Calculated properties

HSE06 run on Pd₈AuIn₂(0 1 0) slab (Immm), 10.6-Å-thick slab (remark: doubtful: it includes the strain energy of another functional's geometry) finished: surface energy γ = 1.33 J/m2
LDA run on SrMg2I6 (C2/m), sheet, 2 layers finished: calculated energy band gap = 3.54 eV